Relaxed structures from a DFT study of N on O's site next to Zn on Sn's site in SnO2 (P42/mnm)

They can include metastable forms and reference structures, such as a clean host or a free molecule. Learned potentials proposed many of the starting structures, and made any amorphous part.

A periodic cell (NO79Sn39Zn, net moment 1 μB), relaxed in r2SCAN:
120
Lattice="9.5192 -4.7596 -6.4013 -4.7596 -9.5192 6.4013 -9.5192 4.7596 -6.4013" pbc="T T T"
O 0.957 -0.847 -11.245
O 1.443 -3.279 -9.618
O -1.463 -1.459 -9.611
O -3.314 1.442 -9.584
O -0.908 -3.805 -8.006
O 3.832 -3.832 -8.007
Sn -2.37 -2.381 -7.997
Sn 2.373 -2.383 -8.007
O -3.837 -0.946 -7.999
O 0.923 -0.92 -8.015
O -5.698 0.901 -7.999
O -3.907 -6.671 -7.232
N -3.614 -7.696 -6.403
O -1.383 -6.206 -6.383
O 3.288 -6.196 -6.407
Sn -0.007 -4.754 -6.402
Sn 4.749 -4.761 -6.4
O -3.281 -3.38 -6.414
O 1.456 -3.306 -6.403
O 6.193 -3.302 -6.385
O -6.178 -1.508 -6.414
O -1.469 -1.456 -6.4
Sn -4.758 -0.002 -6.402
O -8.07 1.468 -6.41
O -3.304 1.45 -6.401
Sn -4.759 -4.806 -6.284
O 3.795 -8.552 -4.878
O -5.726 -8.6 -4.789
O -0.935 -8.608 -4.81
Sn -7.174 -7.142 -4.774
Sn -2.307 -7.057 -4.798
Sn 2.347 -7.1 -4.809
Sn 7.136 -7.147 -4.803
O 5.668 -5.706 -4.792
O 0.949 -5.64 -4.77
O 3.821 -3.859 -4.79
O -5.697 -3.825 -4.769
O -0.915 -3.821 -4.784
Sn -7.149 -2.37 -4.796
Sn -2.367 -2.377 -4.79
Sn 2.375 -2.382 -4.802
O -8.57 -0.901 -4.82
O -3.836 -0.932 -4.806
O 0.92 -0.934 -4.817
O -5.698 0.908 -4.808
Sn -7.148 2.388 -4.813
O -3.797 -5.61 -4.689
Sn 4.661 -9.44 -3.33
O -10.997 -1.352 -3.265
O -1.458 -10.979 -3.207
Sn -4.743 -9.498 -3.215
Sn -0.012 -9.523 -3.204
O 1.501 -8.099 -3.19
O 6.217 -8.131 -3.18
O -3.282 -8.039 -3.208
O 3.349 -6.287 -3.181
O -6.213 -6.216 -3.194
O -1.414 -6.209 -3.164
Sn -9.529 -4.76 -3.184
Sn 4.757 -4.768 -3.192
Sn -4.778 -4.728 -3.158
Sn 0.008 -4.73 -3.182
O -8.068 -3.294 -3.201
O -3.316 -3.268 -3.185
O 1.46 -3.29 -3.187
O -6.21 -1.456 -3.201
O -1.426 -1.441 -3.206
Sn -9.529 0.017 -3.216
Sn -4.761 0.004 -3.205
O -3.326 1.489 -3.209
Zn -11.526 -2.351 -1.699
Sn 2.357 -11.901 -1.586
O 0.921 -10.442 -1.603
O 3.96 -8.739 -1.58
O -5.681 -8.602 -1.607
O -0.911 -8.593 -1.596
Sn 2.384 -7.154 -1.591
Sn -7.129 -7.146 -1.595
Sn -2.377 -7.143 -1.587
O -8.561 -5.701 -1.6
O -3.831 -5.675 -1.599
O 0.943 -5.684 -1.594
O -10.424 -3.916 -1.581
O -5.705 -3.818 -1.586
O -0.924 -3.822 -1.592
Sn -7.162 -2.357 -1.604
Sn 2.384 -2.36 -1.596
Sn -2.368 -2.349 -1.611
O -8.587 -0.892 -1.618
O -3.836 -0.906 -1.601
O 0.931 -0.896 -1.588
O -1.454 -10.984 -0.004
O 3.228 -10.935 0.038
Sn -4.755 -9.519 -0.004
Sn -0.005 -9.525 0.009
O -3.31 -8.053 0.003
O 1.494 -8.095 -0.009
O -10.948 -6.238 0.008
O -6.206 -6.216 0.006
O -1.471 -6.208 0.012
Sn -9.496 -4.768 -0.008
Sn -4.752 -4.757 -0.032
Sn -0.007 -4.76 -0.003
O -8.077 -3.275 0.003
O -3.308 -3.292 -0.009
O -1.475 -1.448 0.005
Sn -0.065 0.012 -0.032
O 0.904 -10.449 1.617
O -5.699 -8.603 1.584
O -0.901 -8.584 1.598
Sn -7.134 -7.15 1.597
Sn -2.392 -7.143 1.643
O -8.567 -5.669 1.607
O -3.869 -5.653 1.596
O -0.9 -3.79 1.578
O -1.45 -10.994 3.194
Sn -4.709 -9.463 3.192
O -3.296 -8.034 3.192
O -6.169 -6.224 3.222
O -5.787 -8.644 4.767
